Simulation summary

According to vdW-DF-C09, GeSiO4 in P1 (P1 order with 25% unlike pairs) (remark: doubtful: it includes the strain energy of another functional's geometry) has an energy relative to the C2 order with 75% unlike pairs of -22.94 meV/atom.